Computed values

Within r²SCAN, SrLa4Ni6In11 [Cmmm] is found to have a formation enthalpy of -0.49 eV/atom.